NbTi2C3 (P-3m1), (10-10) surface, 8.0 Å film by rev-vdW-DF2 (remark: doubtful: it includes the strain energy of another functional's geometry) → surface energy σ 3.98 J/m^2
Na2HgF4 (No. 12) by PBEsol → εs 6.9
BeZnSiGeAs4 (No. 5) by r2SCAN → hole effective mass mh* harmonically averaged over directions 0.215 m_0, ΔH_mix relative to BeZnSi2As4 (C2) and BeZnGe2As4 (C2) 1.239 meV atom⁻¹
ordered Cs0.8K0.2H(11-20) slab (No. 166), 8.6 Å film by LDA (remark: doubtful: the pseudopotential, basis or grid may have caused an error) → electron affinity 0.48 eV
CdHg3SeTe3 (Amm2), In substituting for Hg (next to 1 Se and 3 Te), 1 in 12 by r2SCAN+SOC (remark: doubtful: it includes the strain energy of another functional's geometry) → substitutional energy -0.10 eV
Gd3CuO6 (P-1), (110) surface, 11.8 Å film by PBEsol → maximum atom-resolved spin moment 6.839 Bohr magnetons
MnFeAu8Zn6 (No. 139) by r2SCAN → heat of formation -0.19 eV/atom
Zn6S5Se(10-10) slab (No. 157), 17.2 Å film by r2SCAN+SOC → E_vac − E_VBM 6.21 eV
Al2GaB3N6(10-10) slab (No. 157), 4.3 Å film by LDA → calculated E_gap 1.80 eV
RhPdO2 delafossite(10-10) slab, 4.4 Å film by r2SCAN → vacuum work function 5.83 eV
CaWO4 (calcium tungstate) (No. 141), substitutional Ta impurity at the W site (Ta_W), 1 in 6 by PBEsol → net spin magnetization integrated over the cell 1 Bohr magnetons, maximum atom-resolved spin moment 0.187 Bohr magnetons
In2GaP2Sb (No. 8) by SevenNet-l3i5 (machine-learned potential) → Debye characteristic temperature from elastic data 261.1 K
ZrNbGa(100) slab (No. 129), 7.6 Å film by r2SCAN → mean density of states in a window of roughly ±0.2 eV centred on EF 0.853 states/eV per atom
RuNi4Si10 (No. 166) by rev-vdW-DF2 → mean density of states in a window of roughly ±0.4 eV centred on EF 0.278 states/eV per atom
Ag3Al (No. 15) by PBEsol → mean density of states in a window of roughly ±0.4 eV centred on EF 0.288 states/eV per atom
Ba2SrAl2As4(010) slab (No. 12), 8.3 Å film by r2SCAN → surface energy σ 0.85 J/m^2